We ran r2SCAN on SrAu₂Al₂ (I4/mmm) and found that its Drude plasma energy ħΩ_p is 6.19 eV, its Fermi-surface rms average of vF is 8.24 ×10⁵ m/s, its λ × ρ0 is 11.1 ×10⁻¹⁶ Ω m², its minimum unscreened plasma frequency is 5.87 eV, its Drude plasma energy (maximum over directions) is 6.35 eV and its resistivity–mean free path product along the best axis is 10.4 ×10⁻¹⁶ Ω m².
When C₈H₈CuN₁₄O₄ (P2₁/c) is calculated with r2SCAN+rVV10 shifted to the HSE06 gap, the 589 nm refractive index for polarization 49° off the c-axis is 1.48, the b-axis refractive index at 589 nm is 1.76 and the refractive index n at 37° from [100] (λ = 589 nm) is 1.85.
We ran r2SCAN+rVV10 on In3Te (Pmmn) and found that its unscreened free-electron (Drude) plasma energy is 4.64 eV, its lowest of the three principal unscreened plasma energies is 3.48 eV, its lowest bulk plasmon energy is 11.74 eV, its LSPR quality factor −ε′/ε″ (λ = 633 nm) is 0.39, its opaque-surface solar absorptance α_sol is 29 % and its daylight transmittance of a 10 nm film is 12 %.
We ran r2SCAN + SOC on RbBaRhF6 (F-43m) and found that its valence-band ΔSO is 0.23 eV, its spin-splitting energy ΔE (VB) is 0.00 meV and its spin splitting of the conduction band is 0.00 meV.